DFT results

Task: estimate the TM result for Y₃Au₃Ag₃AlGa₂ (space group Imm2) (remark: doubtful: it includes the strain energy of another functional's geometry).
Answer: enthalpy of mixing ΔH_mix from the F4̄3m end members YAuAgAl and YAuAgGa -3.561 meV per atom

Task: estimate the DFT-LDA result for Cu₄Ni₂Sn₃Sb₃ (space group R32) (biaxially strained by +2% in the (112̄0) plane).
Answer: volume per atom 17.9 Å3/atom

Q: What does HSE06 hybrid DFT give for KIrSe2 (space group R3m)?
A: The volume per atom is 23.0 Å3/atom.

Experiment gives unstrained AlN (zincblende, F-43m) a band gap of 5.34 eV.
Task: estimate the GGA-PBEsol result for AlN (space group F4̄3m) ([110]–[001] shear strain: +1.12%).
Answer: calculated band gap E_g 3.13 eV